DFT results

| Crystal | Space group | Case | Functional | Distance from the Te atom to its nearest neighbour, Hf (charge +1) [Å] | Displacement of the Te atom from the lattice site (charge +1) [Å] | Distance from the Te atom to its nearest neighbour, Hf (charge 0) [Å] | Displacement of the Te atom from the lattice site (charge 0) [Å] |
|---|---|---|---|---|---|---|---|
| 1T-HfS2 | P-3m1, no. 164 | Te_S | r²SCAN+rVV10 | 2.91 | 0.38 | 2.84 | 0.35 |